Simulation summary

Within ωB97M-V//PBE0-D3(BJ), the gas-phase reaction Si(tBu)(OMe)3 → SiH(OMe)3 + Me2C=CH2 (remark: not checked against measurements) is found to have an activation enthalpy at 298 K (one step) of 340.5 kJ/mol, a Gibbs energy of activation at 298 K and 1 bar (one step) of 346 kJ/mol, a Gibbs energy of activation at 500 K and 1 bar (one step) of 349 kJ/mol and a Gibbs energy of activation at 700 K and 1 bar (one step) of 352 kJ/mol.